According to harmonic transition-state theory on optB88-vdW//rev-vdW-DF2, the reaction Rh(acac)(CO)2* → Rh(CH3C(O)CHC(CH2)O)(CO)2* + H* on Rh(111) precovered with 5.1 O per nm² (1.57 nm² cell, acac: acetylacetonate) (remark: the same calculation in rev-vdW-DF2 missed its lab check on clean surfaces' barriers; may be too fast, as any rise to the separated fragments isn't counted) has a log₁₀ of the forward rate constant k<sub>f</sub> (s⁻¹) at 200 °C of 7.6, a log₁₀ of the forward rate constant k<sub>f</sub> (s⁻¹) at 300 °C of 8.4, a log₁₀ of the forward rate constant k<sub>f</sub> (s⁻¹) at 400 °C of 9.0 and a log10 of the reactive uptake coefficient at 300 °C, excluding site blocking by the layer of 0.0. According to harmonic transition-state theory on optB88-vdW//rev-vdW-DF2, Al(CH<sub>3</sub>CH(CH<sub>2</sub>)CH<sub>3</sub>)I(ad) → AlI(ad) + CH<sub>3</sub>CH(CH<sub>2</sub>)CH<sub>3</sub>(ad) (γ-TiAl(110) slab, Al termination) (remark: the same calculation in rev-vdW-DF2 missed its lab check on barriers) has a log₁₀ of the forward rate constant k<sub>f</sub> (s⁻¹) at 200 °C of 7.8, a log₁₀ of the forward rate constant k<sub>f</sub> (s⁻¹) at 300 °C of 8.6, a log₁₀ of the forward rate constant k<sub>f</sub> (s⁻¹) at 400 °C of 9.2 and a log10 k<sub>b</sub> (s⁻¹ per site, unit coverages) at 300 °C of 11.3.